Computed values

| Compound | System | Theory | Remark | Result |
|---|---|---|---|---|
| Be-substituted 3C-SiC (F-43m, 1.56% of the Si sublattice, dopant concentration 7.6×10²⁰ cm⁻³) | periodic array of neutral dopants, at the undoped r2SCAN lattice, site symmetry 3m | r2SCAN | not checked against measurements; another form is close in energy, and other methods may prefer it | mean linear lattice strain if the cell were freed -0.008 %; linear lattice strain per dopant density -0.10 Å³; theoretical change in the band gap from the dopants' lattice strain alone 0.000 eV |
| reaction Ru(dmpd)2* → Ru(dmpd)* + dmpd* on Ru(10-15) precovered with 5.9 CO per nm² | 1.69 nm² cell, dmpd: 2,4-dimethylpentadienyl | rev-vdW-DF2 | this method missed its lab check on clean surfaces' barriers; a lower path may have been missed; DFT didn't follow the whole path | activation barrier from the adsorbed reactant 0.17 eV |